DFT results

| crystal | space group | functional | remark | (ρλ)_ab [10⁻¹⁶ Ω m²] | ρ_0λ along c [10⁻¹⁶ Ω m²] |
|---|---|---|---|---|---|
| Y2CuSn | P4/mmm | GAM | doubtful: it relaxed to a cell whose proportions differ from the given one's by over 8% | 16.69 | 19.44 |
| Au2Pd | I4/mmm | r2SCAN | - | 12.39 | 10.19 |